First-principles data

formula & symmetry & functional & remark & electron effective mass m* [m₀] \\
\hline
Ag2Hg2P2Se7S & No. 1 & DFT-r2SCAN & - & 0.18 \\
Rb3SbF6 & No. 146 & PBEsol+D3 & - & 2.38 \\
ScCu2YO4 & No. 164 & v2-sregTM & - & 0.92 \\
Cd4SSeTe2 & P3m1 & rSCAN & - & 0.10 \\
MgLa2SiO6 & No. 87 & r²SCAN+D3(BJ)-ATM & - & 0.60 \\
Li2TeIBr5 & Cm & r²SCAN+D3(BJ) & doubtful & 0.54 \\
Ag2Hg2P2Se3S5 & No. 1 & DFT-r2SCAN & - & 0.25 \\
In6TeS5 & No. 8 & DFT (LDA) & - & 0.11 \\
AuCu2VSe4 & No. 111 & DFT-PBEsol & - & 1.35 \\
Zn6Te5Se & No. 8 & DFT-r2SCAN & - & 0.13 \\
FrOsF6 & No. 148 & HISS & doubtful & 6.39 \\
Rb3OI & No. 221 & DFT (LDA) & - & 0.25 \\
RbIrS2 & No. 166 & DFT-PBEsol & - & 0.35 \\
CaZnOTe & P63mc & DFT (LDA) & - & 0.21 \\
HgCd4Se2Te3 & No. 160 & mBEEF & - & 0.05 \\
In4TeSeS2 & No. 8 & HLE17 & - & 0.18 \\
Pb6SeSTe4 & No. 12 & HISS & doubtful & 0.15 \\
KRbNa2ZrS3Se & Cm & DFT-PBEsol & - & 0.62 \\
B5N4As & No. 82 & TASK & doubtful & 0.34 \\
Ba2CdSb2 & Cmc21 & PBEsol+D3(BJ) & - & 0.29 \\
PbMgZn2Se2Te2 & No. 8 & DFT-r2SCAN & doubtful & 0.63 \\
PbGe2Br6 & C2/m & DFT-PBEsol & doubtful: it relaxed to a cell whose proportions differ from the given one's by over 8% & 0.65 \\
FrCsPtH2 & No. 63 & DFT-PBEsol & - & 0.34 \\
SrMo2O4 & No. 141 & DFT-r2SCAN & - & 0.83 \\
Ag2CdGeCl6 & No. 146 & WC & - & 0.99 \\
La4Se3SAt4 & Cm & rVV10 & - & 1.76 \\
Zn5SSe4 & No. 82 & PBEsol+D3(BJ) & - & 0.10 \\
CsCaI3 & Cmcm & SG4 & - & 0.67 \\
Ba2HfZrSi2O10 & P-1 & DFT-PBEsol & - & 1.02 \\
Al2S2BrI & No. 25 & rVV10 & - & 0.45 \\
Fr2CuAgTiSe4 & No. 21 & DFT-PBEsol & - & 0.86 \\
CsRbK2MgAs2 & No. 160 & DFT-PBEsol & - & 0.22 \\